First-principles data

hydroxylated α-cristobalite SiO2(101) (single silanols, 4.9 OH/nm²), N atom (in C9H17N2Zr; bonded to 2 C and Zr; accepting an H bond from O; one of 2 alike) of the adsorbed product of the step O-H* + ZrCp(NMe2)3 → O-Zr(C5H5)(NMe2)2* + HNMe2, adsorption density 0.61 nm⁻² | PBEsol ΔSCF on r2SCAN+rVV10 geometries (remark: not checked against measurements; the product may have lower forms) | core-level N 1s binding-energy shift (relative to N bonded to 2 C and Zr in gaseous ZrCp(NMe2)3, a mean over 3 such atoms) 0.65 eV
m-HfO2, pair made of O-site N and Hf-site Zr (NO–ZrHf), charge -1, on the O site with 4 Hf at 2.14 to 2.25 Å, atom: N with 3 Hf at 2.10 to 2.16 Å, 1 Zr at 2.17 Å and 4 O at 2.58 to 2.70 Å, part of the defect | PBEsol ΔSCF on r2SCAN geometries (remark: such values missed their lab check) | core-level N 1s binding-energy shift (relative to N on O's site at charge -1) 0.01 eV